According to r2SCAN+rVV10, the reaction N-H* + WF6 → N-WF5* + HF at a full inhibitor layer of acetylacetone (enol) (bound by Hacac + NH2* → C5H7O2* + NH3; 3.4 per nm²) on amorphous Si$_3$N$_4$, surface groups: 4.3 NH$_2$/nm² + 4.3 NH/nm² (1.16 nm² of surface per supercell) (remark: not checked against measurements; a structure isn't fully relaxed; from a constrained structure, not a true saddle; its edge-sharing tetrahedra may be unusually reactive; one patch of a glass that a learned potential made; the slab has a lower form) has a ΔE$_{TS}$ (vs. separated reactants) of 3.31 eV, an E$_a$ from the adsorbed state of 3.64 eV and a change in transition-state energy due to the inhibitor (inhibited − uninhibited, most favorable site on each) of 3.75 eV.